Calculated properties

We ran HISS on Cl on O's site in amorphous Ga-Zn oxide (Ga:Zn = 2:1) (at an O site originally bonded to Ga at 1.87 Å, Ga at 1.90 Å, Ga at 1.94 Å) (remark: a learned potential made the glass; not checked against measurements; one site in one model) and found that its charge-state transition level (+1/−1) under the CBM is 0.08 eV.